{"compound": "Mg₄YAu₅", "space_group": "P4/mmm", "system": "Zn_{Au} defect (site 1 of 3), 1 in 20", "method": "r²SCAN", "density of states within about 0.4 eV of the Fermi level [states/eV per atom]": 0.345}
{"compound": "KHgSe", "system": "film, in (001) orientation,, about 7 Å thick (on the ordered crystal's own axes), with Tl for the outermost K", "method": "r²SCAN", "electron affinity [eV]": 3.67}
{"compound": "Cd₄S₃Te", "space_group": "Cm", "method": "evGW0@r2SCAN", "onset of strong absorption (10 per μm) [eV]": 3.273, "reflectance at 589 nm [%]": 19.60, "refractive index at 589 nm": 2.583, "extinction coefficient at 589 nm": 0.114, "refractive index at 193 nm": 2.364, "extinction coefficient at 193 nm": 1.922}
{"compound": "Fr₂NiHF₃", "space_group": "Fmm2", "method": "HSE", "electron effective mass [electron masses]": 1.72}
{"compound": "Co₄Cu", "space_group": "R3̄m", "system": "(101̄1) face, 6.4 Å film", "method": "MEAM (force field)", "surface energy [J/m²]": 2.03}
{"compound": "CoPtF₆", "space_group": "R3̄", "method": "GGA-PBEsol", "largest spin moment on one atom [μB]": 2.587}
{"compound": "In2Sn", "space_group": "C2/m", "method": "GGA-PBEsol", "formation energy [eV per atom]": 0.00}
{"compound": "HoAsO4", "space_group": "I41/amd", "method": "PBEsol+SOC", "magnetic moment [μB per atom]": 0.65}